According to HISS, Nb4Mo3Ni2 (space group P-3m1) (-2.25% uniaxial strain along [1-100], other dimensions held) has an electronic DOS in a window of about ±0.2 eV centered on the Fermi energy of 0.569 states/eV per atom, a strain energy E_s of 9.046 meV atom⁻¹ and an axial stress under uniaxial loading (tensile positive) of -8.506 GPa.

At the HSE level, Ge2 Mo2 Nb1 Si4 (space group Fmm2, orthorhombic) shows an electronic DOS in a window of about ±0.2 eV centered on the Fermi energy of 0.265 states/eV per atom.